Calculated properties

Formula & Symmetry & Case & Functional & Remark & Result & experimental value \\
\hline
Cd4GeSe6 & #9 & - & HISS & - & calculated maximum gap around the Fermi energy 2.088 eV; calculated ε(lowest unoccupied) − ε(highest occupied) 2.088 eV & band gap 1.77 eV (single crystal, direct, photocurrent quantum yield spectra) \\
BaIn2Te4 & #97 & neutral Te-on-In antisite (TeIn), 28 atoms per supercell, pure elements as reference & PBEsol & - & energy of formation 2.2 eV & - \\
BaBi3Pd2 & #166 & neutral interstitial H atom (H_i), 24 atoms per supercell, pure elements as reference & LDA & doubtful: it includes the strain energy of another functional's geometry & energy of formation 0.9 eV & - \\
Ir3PtAl4 & P4/mmm & (110) surface, 8.2 Å film & r2SCAN & - & mean distance to the closest neighbouring atom 2.570 Å; slab thickness between the outermost nuclei 6.428 Å; shortest interatomic distance 2.529 Å & - \\
CdPb4S5 & #87 & (001) facet, 8.8-Å-thick slab & r²SCAN+rVV10 & - & IP 4.8 eV & - \\
Li2O3Zr & #65 & (010) facet, 14.2-Å-thick slab & PBEsol & - & γ_surf 0.6 J/m2 & - \\
N6TiZr5 & #164 & Sn-for-Ti substitution (SnTi), substitution level 1/4 & PET-OMAD-S (machine-learned potential) & - & substitutional energy 6.0 eV & - \\
Br6IrK2 & #225 & (111) facet, 11.7-Å-thick slab & HSE06 & doubtful: the cells may be in different spin or electronic states, so their differences needn't come from the stated change & density of states N(E) averaged over approximately EF ± 0.2 eV 0.670 states/eV per atom & - \\
B11 AuTi & #129 & Bi-for-Au substitution (BiAu), with 25% bismuth & LDA & - & density of states N(E) averaged over approximately EF ± 0.4 eV 0.982 states/eV per atom & - \\
In3Ga3SSe5 & - & sheet & BEEF-vdW & - & electron affinity 4.5 eV & - \\
IrTiV2 & #216 & - & HSE06 & doubtful: it includes the strain energy of another functional's geometry & formation energy -0.6 eV atom⁻¹ & - \\
MgHg2Se3 & Cm & - & PET-MAD-S 1.6 (machine-learned potential) & - & formation energy -0.6 eV atom⁻¹ & - \\
Cd2MgS2Te & #8 & - & HSE06 & - & mean atomic volume 28 Å³/atom & - \\
Pd5Sn & #65 & - & r²SCAN+D3(BJ)-ATM & - & density of states N(E) averaged over approximately EF ± 0.4 eV 0.666 states/eV per atom & - \\
Ta6VFe & I4/mmm & - & PBEsol & - & density of states N(E) averaged over approximately EF ± 0.2 eV 0.998 states/eV per atom; G_Hill 64.13 GPa; Hill Young's modulus EH 175.0 GPa; single-crystal elastic constant C11 299.6 GPa; single-crystal elastic constant C12 179.3 GPa; single-crystal elastic constant C13 166.4 GPa & - \\
ordered MgZr0.5Ti0.5 & #99 & - & HSE06 & - & density of states N(E) averaged over approximately EF ± 0.2 eV 0.422 states/eV per atom; average vF 4.527 10⁵ m/s & - \\
Ag6Au5Sn & #71 & (001) facet, 18.4-Å-thick slab & r2SCAN & doubtful & density of states N(E) averaged over approximately EF ± 0.2 eV 0.295 states/eV per atom & - \\
BiSbTe3 & #31 & atomically thin sheet, 2 layers thick & LDA & - & electron affinity 4.2 eV & - \\
ordered Sn0.0625Si0.4375Ge0.5 & #156 & - & r²SCAN-L & - & formation energy 0.1 eV atom⁻¹ & - \\
Ag2Au5Pd2 & #12 & - & PET-OMAD-S (machine-learned potential) & - & lowest q = 0 optical phonon frequency ν_opt (minus sign if imaginary) 58.03 cm-1 & - \\
Bi3C2Sc6 & #139 & - & r2SCAN & - & lattice parameter a 4.463 Å; c 24.10 Å; crystal density 6.372 g/cm^3; mean distance to the closest neighbouring atom 2.426 Å; shortest interatomic distance 2.096 Å & - \\
Y3NiIn5 & - & (10-10) film, about 13 Å thick (on the ordered crystal's own axes), with Cd for the outermost In & HSE06 & - & E_vac − EF 3.4 eV & - \\
BaSe2O5 & C2/c & neutral Cu interstitial, 32-atom cell & r²SCAN+D3(BJ) & - & maximum host-atom displacement Δr_max 0.836 Å & - \\
Ag3GaMgZn & #11 & - & PBEsol & - & density of states N(E) averaged over approximately EF ± 0.4 eV 0.254 states/eV per atom & - \\
AsNiO2 & #1 & neutral vacancy on the Ni sublattice (VNi) (next to 3 As and 2 O), 32-atom supercell & r2SCAN & not the ground state & average nearest-neighbor outward relaxation at the defect site 0.006 Å; maximum host-atom displacement Δr_max 0.209 Å & - \\
Mg2YIn3 & Cmmm & - & PBEsol & - & bulk modulus K 56 GPa & - \\
As2BaRu2 & - & thin film exposing the (101) face, thickness ≈ 8 Å, indices referred to the ordered cell, Bi substituted for the outermost As & r2SCAN & - & E_vac − EF 4.2 eV & - \\
Cl3CuRb & #140 & (100) facet, 14.1-Å-thick slab & PBEsol & - & γ_surf 0.1 J/m2 & - \\
ordered Hg0.4Zn0.6Se0.2Te0.8 & #8 & I-for-Te substitution (ITe) (site 3 of 4), substitution level 1/12 & HSE06 & doubtful: it includes the strain energy of another functional's geometry & substitutional energy 1.1 eV & - \\
IrYb & #221 & (110) facet, 9.3-Å-thick slab & N12 & doubtful: this method may have relaxed the cell to another structure than the given one & γ_surf 1.3 J/m2 & - \\
BPt2Yb & #180 & - & PBEsol & - & mean atomic volume 16 Å³/atom & - \\
GeHfO4 & #88 & Ti-for-Hf substitution (TiHf), substitution level 1/4 & HSE06 & - & calculated maximum gap around the Fermi energy 4.314 eV; calculated ε(lowest unoccupied) − ε(highest occupied) 4.314 eV & - \\